DFT results

r²SCAN+SOC predicts that the (11$\bar{2}$0) face of Mg$_6$Ir$_2$Ag intermetallic (space group P$\bar{3}$m1) (9.1 Å film) has an electronic density of states near the Fermi level (within about 0.2 eV) of 0.452 states/eV per atom.